DFT results

DD-PBE0 on HSE06 geometries predicts that a defect pair of a Zr substitutional on Hf and a Si substitutional on Hf (Zr_Hf–Si_Hf) in o-HfO2 [Pca2_1] (charge -1, spin 1/2, about C1 symmetry, nucleus: O with 1 Si at 1.69 Å, 1 Hf at 2.08 Å and 1 Zr at 2.26 Å, 1.69 Å from the atom with the most spin) (remark: the electron may be partly the host's own) has an isotropic ¹⁷O hyperfine coupling a of -35.1 MHz, an axial ¹⁷O hyperfine coupling b (A∥ = a + 2b) of -6.22 MHz, a quadrupole coupling eQVzz/h of ¹⁷O of -3.50 MHz and a net spin on the atom (in its Voronoi cell) of 0.038 electrons.

r²SCAN on HSE06 geometries gives a defect pair of a Cu interstitial and a N substitutional on O (Cu_i–N_O) in α-Al2O3 [R-3c] (charge +3, spin 3/2, about C1 symmetry, nucleus: O with 4 Al at 1.90 to 2.13 Å and 1 Cu at 1.92 Å, 2.74 Å from the atom with the most spin, mean of 2 alike) (remark: in a test radical the isotropic part was over 25% off the all-electron value) an isotropic ¹⁷O hyperfine coupling a of -15.2 MHz and an axial ¹⁷O hyperfine coupling b (A∥ = a + 2b) of -9.55 MHz.

PBEsol on HSE06 geometries predicts that a vanadium substitutional on Zr in baddeleyite (ZrO2) (charge -1, spin 1, about C1 symmetry, nucleus: O with 3 Zr at 2.13 to 2.21 Å and 1 V at 2.33 Å, 2.33 Å from the atom with the most spin) has an isotropic ¹⁷O hyperfine coupling a of 1.41 MHz, an axial ¹⁷O hyperfine coupling b (A∥ = a + 2b) of 1.19 MHz, a quadrupole coupling eQVzz/h of ¹⁷O of -0.56 MHz and a net spin on the atom (in its Voronoi cell) of -0.001 electrons.

HSE06 predicts that a defect pair of an Y substitutional on Zr and an Al substitutional on Zr (Y_Zr–Al_Zr) in ordered Hf0.5Zr0.5O2 [Pc] (polar orthorhombic phase, Hf and Zr in alternate (001) planes, charge -1, spin 1/2, about C1 symmetry, nucleus: O with 1 Al at 1.91 Å, 1 Hf at 2.30 Å and 1 Y at 2.58 Å, with the most spin) (remark: this charge is never the stable one) has an isotropic ¹⁷O hyperfine coupling a of -50.9 MHz, an axial ¹⁷O hyperfine coupling b (A∥ = a + 2b) of -113 MHz, a quadrupole coupling eQVzz/h of ¹⁷O of -12.1 MHz, a field-gradient asymmetry η of 0.46, a net spin on the atom (in its Voronoi cell) of 0.739 electrons and a net s spin on the atom (in its PAW sphere) of 0.012 electrons.